First-principles data

LiCu3TiTe4 (space group P-43m, #215) | PET-MAD-S 1.6 (machine-learned potential) | bulk modulus B_0: 39 GPa
Sc2Cu2GeSn (space group P3m1, #156) | PET-OMAD-S (machine-learned potential) | bulk modulus B_0: 98 GPa
Li2BiAsO6 (space group C2) | PBEsol | bulk modulus B_0: 83 GPa
SmIrPt (space group Imma) | SevenNet-l3i5 (machine-learned potential) | bulk modulus B_0: 172 GPa
NaMgZnBO3Br2 (space group R3, #146) | SevenNet-l3i5 (machine-learned potential) | bulk modulus B_0: 29 GPa
Hg3Al3S3I2Br (space group P31m, #157) | SOGGA | bulk modulus B_0: 19 GPa
CoNi2Mn (space group R-3m, #166) | PET-OMat-S (machine-learned potential) | bulk modulus B_0: 158 GPa
TaRe2MoP4 (space group P3m1, #156) | PBEsol | bulk modulus B_0: 245 GPa